| Compound | Case | Method | Remark | Result |
|---|---|---|---|---|
| a parallel bilayer of PtS2 on HfS2 sliding from AbC AbC to AbC BcA stacking | sites lettered from the bottom, anions in capitals, strained to a common lattice | optB86b-vdW | not checked against measurements | max. interlayer shear stress τ_max leaving AbC AbC stacking order 641 MPa |
| bilayer of GaSe-type Ga2SSe (S-Ga-Ga-Se from the bottom) sliding from AbbA BccB to AbbA CaaC stacking | stacking listed bottom to top, anions in uppercase | DFT-LDA | not checked against measurements | peak interlayer shear stress (out of AbbA BccB stacking) 329 MPa |